| crystal | symmetry | system | theory | remark | activation energy for N-vacancy-mediated diffusion at equilibrium under Ta-rich conditions, referenced to the most stable site [eV] | Q (V_N mechanism, equilibrium, N-rich, from the most stable site) [eV] |
|---|---|---|---|---|---|---|
| TaN | P-6m2, no. 187 | solute Pt atoms, rich limits set by the pure elements or spontaneous vacancies, ignoring other compounds | optB86b-vdW on r²SCAN geometries | the same calculation in r2SCAN missed its lab check; this route is in doubt | 8.16 | 16.16 |